Within rev-vdW-DF2, SiH2Cl2/PtSi(011) (b < a < c setting, Si-terminated) with 17.7 Pt/nm² preadsorbed (1.58 nm² cell) (remark: an adsorbed state may be short-lived; it may split as it lands) is found to have a shortest bond from adsorbate Cl to surface Pt of 2.79 Å, a longest Cl-Si bond length within the adsorbate of 2.08 Å and a longest Si-H bond length within the adsorbate of 1.51 Å.